| Compound | Space group | System | Functional | Result |
|---|---|---|---|---|
| AlCuO$_{2}$ | P6$_{3}$/mmc, #194 | - | DFT-r2SCAN | shear modulus 89 GPa; Young's modulus 230 GPa |
| Ag$_{2}$Cs$_{2}$Te$_{4}$Ti | P4$_{2}$/mcm, #132 | H at an interstitial site | r2SCAN+rVV10, against HSE06's band edges | defect's donor level, below the conduction-band bottom 0.80 eV; defect's acceptor level, above the valence-band top 0.74 eV; defect's deepest level, from the nearer band edge 0.74 eV; formation energy of interstitial H⁺ at the valence-band top 1.21 eV |
| CaCdP$_{4}$Si$_{2}$ | Pc, #7 | (100) slab | DFT-r2SCAN | surface energy 0.60 J/m² |
| CuO$_{3}$P | Pnma, #62 | - | DFT-HSE06 | calculated band gap 3.82 eV |
| C$_{2}$N$_{3}$SiZr$_{4}$ | P3m1, #156 | - | DFT-r2SCAN | energy of formation -1.36 eV per atom |
| Ni$_{23}$Ta$_{8}$ | P$\bar{4}$m2, #115 | spin polarisation off | DFT-r2SCAN | volume 12.3 Å³ per atom |
| H$_{6}$Na$_{2}$O$_{6}$Pb | R$\bar{3}$, #148 | - | DFT-HSE06 | calculated least direct gap 4.16 eV |
| OTi$_{3}$ | Cmmm, #65 | - | DFT-r2SCAN | energy of formation -1.53 eV per atom |